Simulation summary

crystal	system	functional	remark	energy change on moving the solute from a substitutional site in bulk WSi$_{2}$ to the most stable segregation site [eV]
Co on the Si site at the coincidence interface between tetragonal WSi$_{2}$(110) and Ti-terminated TiN(111)	one solute atom per 0.71 nm², with TiN strained 1.2% and 0.4% to fit a 4:9 surface-cell match at 0.2° rotation	RPBE	not checked against measurements; an idealized interface, with no sites tried inside the TiN	-0.78